Simulation summary

## AuCrSe₄ in P2/m, No. 10
DFT-PBEsol results
density of states within about 0.4 eV of the Fermi level: 0.248 states/eV per atom
largest spin moment on one atom: 2.684 μB

## Al₈LaSc₃ in P3m1, No. 156
r2SCAN-L results
density of states within about 0.4 eV of the Fermi level: 0.598 states/eV per atom

## Hf₂PtSe₈Sn in P2/m, No. 10, +2.4% [100] uniaxial strain
r2SCAN+rVV10 results
density of states within about 0.4 eV of the Fermi level: 0.213 states/eV per atom
energy relative to the unstrained cell: 3.410 meV/atom
uniaxial stress, positive in tension: 1.942 GPa

## N₃NbTiZr in I4mm, No. 107
DFT-HSE06 results
density of states within about 0.4 eV of the Fermi level: 0.334 states/eV per atom

## CrNTi in P4/nmm, No. 129
DFT-r2SCAN results
density of states within about 0.4 eV of the Fermi level: 0.519 states/eV per atom

## Hf₂Mg₃Sc₆Ti in Cmmm, No. 65
optB86b-vdW results
density of states within about 0.4 eV of the Fermi level: 1.121 states/eV per atom

## TiVMoRuN2 in C2
optPBE-vdW results
density of states within about 0.4 eV of the Fermi level: 0.682 states/eV per atom
energy of mixing from Ti2MoRuN2 and V2MoRuN2 in the Imm2 structure: -4.924 meV/atom

## InNi₄Sn₇ in Amm2, No. 38
DFT-PBEsol results
density of states within about 0.4 eV of the Fermi level: 0.435 states/eV per atom
shear modulus (Hill average): 48.64 GPa
Young's modulus (Hill average): 125.8 GPa
highest zone-centre vibration of the computed cell: 194.6 cm⁻¹
Poisson's ratio (Hill average): 0.294
longitudinal speed of sound in a polycrystal: 4.321 km/s

## Nb₃Sb in Pm3̄n, No. 223
DFT-HSE06 results
density of states within about 0.4 eV of the Fermi level: 0.425 states/eV per atom

## TiMo3S6Te2 in P3m1
rev-vdW-DF2 results
density of states within about 0.4 eV of the Fermi level: 0.270 states/eV per atom

## BiGa₂S₈Sb in Cmmm, No. 65
TASK results
density of states within about 0.4 eV of the Fermi level: 0.368 states/eV per atom

## Al₄HfN₄Zr in P2/m, No. 10
rev-vdW-DF2 results
density of states within about 0.4 eV of the Fermi level: 0.275 states/eV per atom